First-principles data

Crystal & Space group & Case & Theory & Result \\
\hline
tetragonal ZnCN2 & I-42d & Va(N) center, chemical potentials set by the host's decomposition products & r²SCAN with HSE06 band edges & defect formation energy at mid-gap 2.11 eV \\
orthorhombic La3MoO7(110) surface & Cmcm & top layer half a layer of O, then 3 O, from the bulk band edges & DFT-HSE06 & electron affinity (EA) 3.36 eV \\
NiAs-type NbS & P63/mmc & (10-11) surface, ending in S over Nb & DFT-r2SCAN & work function 4.26 eV \\
In2GeSe & I-42d & Sn on In's site, in the growth that favours it most & r²SCAN+rVV10 with HSE06 band edges & E_form at the VBM (q = +1) 0.12 eV; E_form at the VBM (q = 0) 0.61 eV \\